With harmonic transition-state theory on optB88-vdW//rev-vdW-DF2, we obtain for the transfer of one oxygen atom from adsorbed RhO(acac) to the Rh(111) surface to leave adsorbed Rh(acac) (acac: acetylacetonate) (remark: the same calculation in rev-vdW-DF2 missed its lab check on barriers) a log10 of the forward rate coefficient in s⁻¹ at 200 °C of 7.8, a log10 of the forward rate coefficient in s⁻¹ at 300 °C of 8.8, a log10 of the forward rate coefficient in s⁻¹ at 400 °C of 9.5 and a log10 of the backward rate constant in site⁻¹ s⁻¹ at 300 °C and unit coverages of 10.8.
With harmonic transition-state theory on r2SCAN+rVV10//rev-vdW-DF2, we obtain for the IrF6* → IrF5* + F* step on the Si-terminated IrSi(011) slab (axes b < a < c) (remark: the same calculation in rev-vdW-DF2 missed its lab check on barriers; it probably has a faster way to split; the saddle is mainly another motion than the bond's breaking) a log10 of the forward rate coefficient in s⁻¹ at 200 °C of 10.3, a log10 of the forward rate coefficient in s⁻¹ at 300 °C of 10.7, a log10 of the forward rate coefficient in s⁻¹ at 400 °C of 10.9, a log10 of the backward rate constant in site⁻¹ s⁻¹ at 300 °C and unit coverages of -14.6 and a log10 of the reactive sticking coefficient at 300 °C of 0.0.
Calculations on the step with initial state cyclo[C(O)CCCHCHCHCHCH]* and final state CCCHCHCHCHCHCO* on Cu (111) with harmonic transition-state theory on optB88-vdW//rev-vdW-DF2 (remark: the same calculation in rev-vdW-DF2 missed its lab check on barriers; a lower path, on which other bonds change too, may exist) yield a log10 of the forward rate coefficient in s⁻¹ at 200 °C of -2.8, a log10 of the forward rate coefficient in s⁻¹ at 300 °C of 0.0, a log10 of the forward rate coefficient in s⁻¹ at 400 °C of 1.9 and a log10 of the reverse rate constant in s⁻¹ at 300 °C of 1.4.
With harmonic transition-state theory on rev-vdW-DF2, we obtain for the reaction RhH(PF3)* → Rh(PF3)* + H* on Si-terminated MnP-type RhSi(011) (axes b < a < c) (remark: this method missed its lab check on barriers) a log10 of the forward rate coefficient in s⁻¹ at 200 °C of 5.6, a log10 of the forward rate coefficient in s⁻¹ at 300 °C of 6.9, a log10 of the forward rate coefficient in s⁻¹ at 400 °C of 7.9 and a log10 of the backward rate constant in site⁻¹ s⁻¹ at 300 °C and unit coverages of 8.7.
With harmonic transition-state theory on optB88-vdW//rev-vdW-DF2, we obtain for the reaction Mo(CH3C(CH2)(CH3)N)* → Mo* + CH3C(CH2)(CH3)N* on Si-terminated tetragonal MoSi2(112) (remark: the same calculation in rev-vdW-DF2 missed its lab check on barriers; no saddle, and the path may rise further) a log10 of the forward rate coefficient in s⁻¹ at 200 °C of 3.0, a log10 of the forward rate coefficient in s⁻¹ at 300 °C of 4.6 and a log10 of the forward rate coefficient in s⁻¹ at 400 °C of 5.7.
With harmonic transition-state theory on r2SCAN+rVV10//rev-vdW-DF2, we obtain for the transfer of SiH from adsorbed cyclo[C(CH3)(SiH)CHCHCHCH] to the Si-terminated (011) face of PtSi (axis order b < a < c) to leave an adsorbed MeCp ligand (remark: the same calculation in rev-vdW-DF2 missed its lab check on barriers) a log10 of the forward rate coefficient in s⁻¹ at 200 °C of 6.7, a log10 of the forward rate coefficient in s⁻¹ at 300 °C of 7.9, a log10 of the forward rate coefficient in s⁻¹ at 400 °C of 8.8 and a log10 of the backward rate constant in site⁻¹ s⁻¹ at 300 °C and unit coverages of 7.7.
With harmonic transition-state theory on r2SCAN+rVV10//rev-vdW-DF2, we obtain for the surface reaction CC(O)O_ads → CO2_ads + C_ads over Ru(10-15) (remark: the same calculation in rev-vdW-DF2 missed its lab check on barriers) a log10 of the forward rate coefficient in s⁻¹ at 200 °C of 2.2, a log10 of the forward rate coefficient in s⁻¹ at 300 °C of 4.3, a log10 of the forward rate coefficient in s⁻¹ at 400 °C of 5.7 and a log10 of the backward rate constant in site⁻¹ s⁻¹ at 300 °C and unit coverages of 3.3.
Calculations on CH3OH(ads) → CH3O(ads) + H(ads) on Mo(110) at a F precoverage of 7.1 nm⁻² (cell cross-section 1.12 nm^2) with harmonic transition-state theory on r2SCAN+rVV10//rev-vdW-DF2 (remark: the same calculation in rev-vdW-DF2 missed its lab check on clean surfaces' barriers; the barrier may be too high, as the path starts above the reactants' lowest state; the layer rearranges into a higher form than its reference, and a lower one may exist) yield a log10 of the forward rate coefficient in s⁻¹ at 200 °C of 8.6, a log10 of the forward rate coefficient in s⁻¹ at 300 °C of 9.5, a log10 of the forward rate coefficient in s⁻¹ at 400 °C of 10.1 and a log10 of the backward rate constant in site⁻¹ s⁻¹ at 300 °C and unit coverages of -2.5.
With harmonic transition-state theory on optB88-vdW//rev-vdW-DF2, we obtain for CH3CHCH2* → CH3CCH2* + H* on the Al-terminated θ-CuAl2(001) surface (remark: the same calculation in rev-vdW-DF2 missed its lab check on barriers) a log10 of the forward rate coefficient in s⁻¹ at 200 °C of 1.1, a log10 of the forward rate coefficient in s⁻¹ at 300 °C of 3.2, a log10 of the forward rate coefficient in s⁻¹ at 400 °C of 4.7, a log10 of the backward rate constant in site⁻¹ s⁻¹ at 300 °C and unit coverages of 2.8 and a log10 of the reactive sticking coefficient at 300 °C of -4.5.
With harmonic transition-state theory on r2SCAN+rVV10//rev-vdW-DF2, we obtain for HCOOH(ads) → HCOO(ads) + H(ads) on the Ir(111) surface (remark: the same calculation in rev-vdW-DF2 missed its lab check on barriers) a log10 of the forward rate coefficient in s⁻¹ at 200 °C of 9.8, a log10 of the forward rate coefficient in s⁻¹ at 300 °C of 10.3, a log10 of the forward rate coefficient in s⁻¹ at 400 °C of 10.7, a log10 of the backward rate constant in site⁻¹ s⁻¹ at 300 °C and unit coverages of 3.5 and a log10 of the reactive sticking coefficient at 300 °C of 0.0.
With harmonic transition-state theory on r2SCAN+rVV10//rev-vdW-DF2, we obtain for the reaction Ti(N(CH3)2)2(Cp)* → Ti(N(CH3)2)(Cp)* + N(CH3)2* on Si-terminated C54-TiSi2(111) (remark: the same calculation in rev-vdW-DF2 missed its lab check on barriers) a log10 of the forward rate coefficient in s⁻¹ at 200 °C of 10.1, a log10 of the forward rate coefficient in s⁻¹ at 300 °C of 10.7, a log10 of the forward rate coefficient in s⁻¹ at 400 °C of 11.2 and a log10 of the backward rate constant in site⁻¹ s⁻¹ at 300 °C and unit coverages of 4.3.
With harmonic transition-state theory on optB88-vdW//rev-vdW-DF2, we obtain for the reaction AlHF* → AlH* + F* on Al-terminated Al3Ti(110) (remark: the same calculation in rev-vdW-DF2 missed its lab check on barriers) a log10 of the forward rate coefficient in s⁻¹ at 200 °C of 7.5, a log10 of the forward rate coefficient in s⁻¹ at 300 °C of 8.5, a log10 of the forward rate coefficient in s⁻¹ at 400 °C of 9.2 and a log10 of the backward rate constant in site⁻¹ s⁻¹ at 300 °C and unit coverages of 11.8.
With harmonic transition-state theory on r2SCAN+rVV10//rev-vdW-DF2, we obtain for the surface reaction Al(N(CH3)2)3(ads) + TaCl5(ads) → Al(N(CH3)2)3Cl(ads) + TaCl4(ads) on Al-terminated Al3Ta(110) (remark: the same calculation in rev-vdW-DF2 missed its lab check on barriers) a log10 k_fwd (s⁻¹ per site, unit coverages) at 200 °C of -0.9, a log10 k_fwd (s⁻¹ per site, unit coverages) at 300 °C of 1.6 and a log10 k_fwd (s⁻¹ per site, unit coverages) at 400 °C of 3.3.
With harmonic transition-state theory on rev-vdW-DF2, we obtain for splitting of chemisorbed CH3CH(CH3)C(CH3)CH3 into adsorbed CH3C(CH3)C(CH3)CH3 and a hydrogen adatom on Al-terminated RuAl(100) (remark: this method missed its lab check on barriers) a log10 of the forward rate coefficient in s⁻¹ at 200 °C of 3.6, a log10 of the forward rate coefficient in s⁻¹ at 300 °C of 5.3, a log10 of the forward rate coefficient in s⁻¹ at 400 °C of 6.5 and a log10 of the backward rate constant in site⁻¹ s⁻¹ at 300 °C and unit coverages of 8.4.
With harmonic transition-state theory on RPBE//rev-vdW-DF2, we obtain for H2O* + Cl* -> HCl* + OH* on Al/Sc-terminated Al3Sc (111) a log10 k_fwd (s⁻¹ per site, unit coverages) at 200 °C of 2.9, a log10 k_fwd (s⁻¹ per site, unit coverages) at 300 °C of 4.3, a log10 k_fwd (s⁻¹ per site, unit coverages) at 400 °C of 5.3 and a log10 of the backward rate constant in site⁻¹ s⁻¹ at 300 °C and unit coverages of 9.5.
Calculations on the reaction SiCl2OCH(CH2N(CH3)2)(CH3)* → SiClOCH(CH2N(CH3)2)(CH3)* + Cl* on Ni/Si-terminated NiSi(010) (axes b < a < c) with harmonic transition-state theory on r2SCAN+rVV10//rev-vdW-DF2 (remark: the same calculation in rev-vdW-DF2 missed its lab check on barriers; the surface itself rearranges) yield a log10 of the forward rate coefficient in s⁻¹ at 200 °C of 6.1, a log10 of the forward rate coefficient in s⁻¹ at 300 °C of 7.3, a log10 of the forward rate coefficient in s⁻¹ at 400 °C of 8.2 and a log10 of the backward rate constant in site⁻¹ s⁻¹ at 300 °C and unit coverages of 4.2.
Calculations on the reaction Ta(CH3NCH2)(N(CH3)2)* → Ta(N(CH3)2)* + CH3NCH2* on N-terminated ε-TaN(10-11) with harmonic transition-state theory on r2SCAN+rVV10//rev-vdW-DF2 (remark: the same calculation in rev-vdW-DF2 missed its lab check on barriers) yield a log10 of the forward rate coefficient in s⁻¹ at 200 °C of 3.3, a log10 of the forward rate coefficient in s⁻¹ at 300 °C of 5.0, a log10 of the forward rate coefficient in s⁻¹ at 400 °C of 6.2 and a log10 of the backward rate constant in site⁻¹ s⁻¹ at 300 °C and unit coverages of 3.3.
With harmonic transition-state theory on RPBE//rev-vdW-DF2, we obtain for the step Ta(CH3O)5* + H* → Ta(CH3O)4* + CH3OH* on TaSi2(10-12) with Si termination (remark: the saddle is only one stage's, and another may be higher; DFT didn't follow the whole path) a log10 k_fwd (s⁻¹ per site, unit coverages) at 200 °C of -2.2, a log10 k_fwd (s⁻¹ per site, unit coverages) at 300 °C of 0.4, a log10 k_fwd (s⁻¹ per site, unit coverages) at 400 °C of 2.2 and a log10 of the backward rate constant in site⁻¹ s⁻¹ at 300 °C and unit coverages of -7.1.
With harmonic transition-state theory on rev-vdW-DF2, we obtain for AlH(CH3)2(ad) → Al(CH3)2(ad) + H(ad) on Al/Ni-terminated NiAl(110) precovered with 12.8 × 10¹⁴ Al atoms/cm² (cell cross-section 0.94 nm^2) (remark: this method missed its lab check on clean surfaces' barriers; the surface itself rearranges) a log10 of the forward rate coefficient in s⁻¹ at 200 °C of 11.1, a log10 of the forward rate coefficient in s⁻¹ at 300 °C of 11.5, a log10 of the forward rate coefficient in s⁻¹ at 400 °C of 11.8 and a log10 of the reactive sticking coefficient at 300 °C of 0.0.
With harmonic transition-state theory on r2SCAN+rVV10//rev-vdW-DF2, we obtain for CHOH* dissociation into CH* and OH* on the N/Ti-terminated TiN(100) surface (remark: the same calculation in rev-vdW-DF2 missed its lab check on barriers) a log10 of the forward rate coefficient in s⁻¹ at 200 °C of 10.4, a log10 of the forward rate coefficient in s⁻¹ at 300 °C of 10.9, a log10 of the forward rate coefficient in s⁻¹ at 400 °C of 11.3 and a log10 of the backward rate constant in site⁻¹ s⁻¹ at 300 °C and unit coverages of 1.8.
With harmonic transition-state theory on r2SCAN+rVV10//rev-vdW-DF2, we obtain for the reaction SiHOH* → OH* + SiH* on Si-terminated Mo5Si3(110) (remark: the same calculation in rev-vdW-DF2 missed its lab check on barriers) a log10 of the forward rate coefficient in s⁻¹ at 200 °C of 2.7, a log10 of the forward rate coefficient in s⁻¹ at 300 °C of 4.3, a log10 of the forward rate coefficient in s⁻¹ at 400 °C of 5.4 and a log10 of the backward rate constant in site⁻¹ s⁻¹ at 300 °C and unit coverages of 5.3.
Calculations on the dissociation of Si3H8* into SiH3SiHSiH3* and H* on the Si-terminated CoSi2(111) surface precovered with 16.1 Si atoms/nm² (cell cross-section 1.12 nm^2) with harmonic transition-state theory on optB88-vdW//rev-vdW-DF2 (remark: the same calculation in rev-vdW-DF2 missed its lab check on clean surfaces' barriers) yield a log10 of the forward rate coefficient in s⁻¹ at 200 °C of 6.8, a log10 of the forward rate coefficient in s⁻¹ at 300 °C of 7.8, a log10 of the forward rate coefficient in s⁻¹ at 400 °C of 8.5, a log10 of the backward rate constant in site⁻¹ s⁻¹ at 300 °C and unit coverages of 0.1 and a log10 of the reactive sticking coefficient at 300 °C of -3.9.
Calculations on the surface reaction SiBr3Cl(a) → SiBr2Cl(a) + Br(a) on the Si termination of TiSi(210) (unit cell axes b < c < a) with harmonic transition-state theory on RPBE//rev-vdW-DF2 (remark: the saddle is mainly another motion than the bond's breaking; the reactant is unbound in this method, so this means little) yield a log10 of the forward rate coefficient in s⁻¹ at 200 °C of 9.6, a log10 of the forward rate coefficient in s⁻¹ at 300 °C of 10.1 and a log10 of the forward rate coefficient in s⁻¹ at 400 °C of 10.4.
With harmonic transition-state theory on r2SCAN+rVV10//rev-vdW-DF2, we obtain for the reaction CH3NH* → CH3* + NH* on Ni(111) (remark: the same calculation in rev-vdW-DF2 missed its lab check on barriers) a log10 of the forward rate coefficient in s⁻¹ at 200 °C of 0.4, a log10 of the forward rate coefficient in s⁻¹ at 300 °C of 2.6, a log10 of the forward rate coefficient in s⁻¹ at 400 °C of 4.2 and a log10 of the backward rate constant in site⁻¹ s⁻¹ at 300 °C and unit coverages of -2.7.